DFT results

[1-100] symmetric tilt grain boundary with (11-25) boundary plane in hcp Zr was studied in DFT (r2SCAN) (remark: r2SCAN puts another bulk phase lower; may depend on the cell's size; the boundary is a wide layer), where its r_void,max (void center to nearest nucleus) equals 2.31 Å.